DFT results

tungsten silicide, (001)-oriented film, ~12 Å thick by PBE => lattice constant a 3.229 Å, ⟨d_NN⟩ 2.574 Å, thickness t measured between outermost atomic centres 10.35 Å
LaYTa2O8 (C2), Nb-for-Ta substitution (NbTa) (site 2 of 2), site fraction 1/8 by PBEsol => lattice constant a 7.064 Å, b lattice parameter 11.13 Å, c-axis lattice parameter 5.089 Å, mean dopant-site bond length (CN = 4) 1.896 Å, change in average atomic volume 0.039 %
GeSi2N4 (P21/m) by LDA => lattice constant a 7.689 Å, b lattice parameter 2.947 Å, c-axis lattice parameter 7.720 Å
TiNbSi4 (F222) by PBE => lattice constant a 4.822 Å, b lattice parameter 8.340 Å, c-axis lattice parameter 8.624 Å, theoretical density 4.847 g/cc, ⟨d_NN⟩ 2.550 Å, average distance d_avg from Nb to the 10 nearest atoms 2.707 Å
ordered W0.5Mo0.5S1.5Te0.5 (P3m1), I-for-Te substitution (ITe), site fraction 1/4 by PBE+D3(BJ) => lattice constant a 3.225 Å, c-axis lattice parameter 12.54 Å, mean dopant-site bond length (CN = 3) 2.757 Å, change in average atomic volume -0.169 %
In2AuSb3 (Cm), Ge-for-In substitution (GeIn), site fraction 1/10 by PBEsol => lattice constant a 7.647 Å, b lattice parameter 13.78 Å, c-axis lattice parameter 4.531 Å, mean dopant-site bond length (CN = 4) 2.674 Å, change in average atomic volume -1.003 %
YSc2AlN4 (R3m), Zr-for-Y substitution (ZrY), site fraction 1/4 by PBEsol => lattice constant a 3.161 Å, c-axis lattice parameter 30.73 Å, mean dopant-site bond length (CN = 6) 2.246 Å, change in average atomic volume -1.339 %
TiNbCo4 (F-43m), Sn-for-Nb substitution (SnNb), site fraction 1/4 by PBEsol => lattice constant a 6.610 Å, mean dopant-site bond length (CN = 16) 2.802 Å, change in average atomic volume 0.918 %
gallium(III) phosphate (I-4) by PBEsol => lattice constant a 4.934 Å, c-axis lattice parameter 7.428 Å
Cd2HgS3 (I-4m2) by r2SCAN => lattice constant a 4.177 Å, c-axis lattice parameter 17.66 Å
Ti2MoAl (Fm-3m) by PBEsol => lattice constant a 6.285 Å, theoretical density 5.851 g/cc, ⟨d_NN⟩ 2.721 Å, closest atom–atom distance 2.721 Å
Al3NPSb (Cm) by r2SCAN => lattice constant a 12.57 Å, b lattice parameter 3.702 Å, c-axis lattice parameter 5.266 Å